At the GW (G0W0@PBE) level, CdZn2Se3 (P3m1, no. 156) shows a calculated energy gap of 1.67 eV.